crystal  symmetry  functional  energy gap from paramagnetic DMFT [eV]  DMFT mass renormalization  linear specific-heat coefficient γ (DMFT, per f.u.) [mJ/(mol K²)]  instantaneous local moment (DFT+DMFT) [Bohr magnetons]  local magnetic moment at long times in dynamical mean-field theory [Bohr magnetons]
V2Mo2C3  C2/m  PBEsol+DMFT at 600 K with a fixed double counting, paramagnetic  0.0  1.17  10.5  1.746  0.10